Simulation summary

PdZrSb in No. 62, r2SCAN-optimized geometry with lattice parameters b < a < c by r2SCAN -> ballistic conductance per unit area across the (111) plane 0.254 ×10¹⁵ S/m²
CdPtCa in No. 62, r2SCAN-optimized geometry with lattice parameters b < a < c by HSE06 -> ballistic conductance per unit area across the (001) plane 0.454 ×10¹⁵ S/m², ballistic conductance per unit area across the (100) plane 0.408 ×10¹⁵ S/m², ballistic conductance per unit area across the (010) plane 0.411 ×10¹⁵ S/m², ballistic conductance per unit area across the (110) plane 0.447 ×10¹⁵ S/m², ballistic conductance per unit area across the (101) plane 0.421 ×10¹⁵ S/m², ballistic conductance per unit area across the (011) plane 0.447 ×10¹⁵ S/m²
Rh5B4 in P63/mmc, r2SCAN structure by PBEsol -> ballistic conductance per unit area across the (0001) plane 0.482 ×10¹⁵ S/m², ballistic conductance per unit area across the (101̄0) plane 0.454 ×10¹⁵ S/m², ballistic conductance per unit area across the (112̄0) plane 0.462 ×10¹⁵ S/m², ballistic conductance per unit area across the (101̄1) plane 0.457 ×10¹⁵ S/m²
Rh₃La₄ in No. 220, r²SCAN geometry by r2SCAN with spin–orbit coupling -> ballistic conductance per unit area across the (001) plane 0.286 ×10¹⁵ S/m², ballistic conductance per unit area across the (110) plane 0.287 ×10¹⁵ S/m², ballistic conductance per unit area across the (111) plane 0.282 ×10¹⁵ S/m²
LaB₂C₂ in No. 127, r²SCAN geometry by HSE06 -> ballistic conductance per unit area across the (001) plane 0.360 ×10¹⁵ S/m², ballistic conductance per unit area across the (100) plane 0.483 ×10¹⁵ S/m², ballistic conductance per unit area across the (110) plane 0.488 ×10¹⁵ S/m², ballistic conductance per unit area across the (101) plane 0.404 ×10¹⁵ S/m², ballistic conductance per unit area across the (111) plane 0.422 ×10¹⁵ S/m²
Pb₅Ba₃ in No. 63, r2SCAN-optimized geometry with lattice parameters b < a < c by r2SCAN -> ballistic conductance per unit area across the (001) plane 0.204 ×10¹⁵ S/m², ballistic conductance per unit area across the (100) plane 0.171 ×10¹⁵ S/m², ballistic conductance per unit area across the (010) plane 0.202 ×10¹⁵ S/m², ballistic conductance per unit area across the (110) plane 0.197 ×10¹⁵ S/m², ballistic conductance per unit area across the (101) plane 0.183 ×10¹⁵ S/m², ballistic conductance per unit area across the (011) plane 0.205 ×10¹⁵ S/m²
HfB12 in Fm-3m, r2SCAN structure by r2SCAN -> ballistic conductance per unit area across the (001) plane 0.508 ×10¹⁵ S/m², ballistic conductance per unit area across the (110) plane 0.583 ×10¹⁵ S/m², ballistic conductance per unit area across the (111) plane 0.604 ×10¹⁵ S/m²
Nb2C in P-3m1, r2SCAN structure by r2SCAN with spin–orbit coupling (remark: the lattice has imaginary phonons at 295 K in one or more functionals) -> ballistic conductance per unit area across the (0001) plane 0.302 ×10¹⁵ S/m², ballistic conductance per unit area across the (101̄0) plane 0.271 ×10¹⁵ S/m², ballistic conductance per unit area across the (112̄0) plane 0.268 ×10¹⁵ S/m², ballistic conductance per unit area across the (101̄1) plane 0.287 ×10¹⁵ S/m²
Rh₃Nb in No. 194 by r2SCAN (remark: not checked against measurements) -> ballistic conductance per unit area across the (0001) plane 0.809 ×10¹⁵ S/m², ballistic conductance per unit area across the (101̄0) plane 0.739 ×10¹⁵ S/m², ballistic conductance per unit area across the (112̄0) plane 0.735 ×10¹⁵ S/m², ballistic conductance per unit area across the (101̄1) plane 0.862 ×10¹⁵ S/m², orientation-averaged ballistic conductance per unit area 0.814 ×10¹⁵ S/m²
YMoC2 in Pnma, r2SCAN structure, axes b < a < c by r2SCAN with spin–orbit coupling -> ballistic conductance per unit area across the (111) plane 0.387 ×10¹⁵ S/m²
Pd₂BaP₂ in No. 123, r²SCAN geometry by HSE06 -> ballistic conductance per unit area across the (001) plane 0.246 ×10¹⁵ S/m², ballistic conductance per unit area across the (100) plane 0.332 ×10¹⁵ S/m², ballistic conductance per unit area across the (110) plane 0.405 ×10¹⁵ S/m², ballistic conductance per unit area across the (101) plane 0.333 ×10¹⁵ S/m², ballistic conductance per unit area across the (111) plane 0.379 ×10¹⁵ S/m²
Au₂CaSi₂ in No. 139, r²SCAN geometry by r2SCAN with spin–orbit coupling -> ballistic conductance per unit area across the (001) plane 0.522 ×10¹⁵ S/m², ballistic conductance per unit area across the (100) plane 0.480 ×10¹⁵ S/m², ballistic conductance per unit area across the (110) plane 0.469 ×10¹⁵ S/m², ballistic conductance per unit area across the (101) plane 0.487 ×10¹⁵ S/m², ballistic conductance per unit area across the (111) plane 0.471 ×10¹⁵ S/m²
CrB-type VB in Cmcm by r2SCAN (remark: not checked against measurements) -> ballistic conductance per unit area across the (001) plane 0.608 ×10¹⁵ S/m², ballistic conductance per unit area across the (100) plane 0.473 ×10¹⁵ S/m², ballistic conductance per unit area across the (010) plane 0.600 ×10¹⁵ S/m², ballistic conductance per unit area across the (110) plane 0.491 ×10¹⁵ S/m², ballistic conductance per unit area across the (101) plane 0.537 ×10¹⁵ S/m², ballistic conductance per unit area across the (011) plane 0.608 ×10¹⁵ S/m²
LuHCl in R-3m, r2SCAN structure by LAK (remark: without dispersion, so weakly bound layers or chains may lie too far apart) -> ballistic conductance per unit area across the (0001) plane 0.0194 ×10¹⁵ S/m², ballistic conductance per unit area across the (101̄0) plane 0.106 ×10¹⁵ S/m², ballistic conductance per unit area across the (112̄0) plane 0.106 ×10¹⁵ S/m², ballistic conductance per unit area across the (101̄1) plane 0.105 ×10¹⁵ S/m²
CdLi₂Ge in No. 225, r²SCAN geometry by r2SCAN with spin–orbit coupling (remark: the lattice has imaginary phonons at 295 K in one or more functionals) -> ballistic conductance per unit area across the (001) plane 0.563 ×10¹⁵ S/m², ballistic conductance per unit area across the (110) plane 0.621 ×10¹⁵ S/m², ballistic conductance per unit area across the (111) plane 0.627 ×10¹⁵ S/m²
ZrGe2 in Cmcm, r2SCAN structure, axes c < a < b by r2SCAN with spin–orbit coupling -> ballistic conductance per unit area across the (001) plane 0.364 ×10¹⁵ S/m², ballistic conductance per unit area across the (100) plane 0.340 ×10¹⁵ S/m², ballistic conductance per unit area across the (010) plane 0.170 ×10¹⁵ S/m², ballistic conductance per unit area across the (110) plane 0.333 ×10¹⁵ S/m², ballistic conductance per unit area across the (101) plane 0.336 ×10¹⁵ S/m², ballistic conductance per unit area across the (011) plane 0.357 ×10¹⁵ S/m²